When BaCaLa2Au in P4/mmm, no. 123 is calculated with mBEEF, the cell volume per atom is 42.3 Å³/atom. When RuCoPbO6 in P312, no. 149 (2 GPa) is calculated with HSE06 (remark: doubtful), the cell volume per atom is 10.8 Å³/atom.